crystal, space group, case, theory, energy difference ΔE with respect to the R3 arrangement having 46% dissimilar-atom pairs [meV/atom]
SnSi3O6, R3, R3 order with 54% unlike pairs, rev-vdW-DF2, -475.6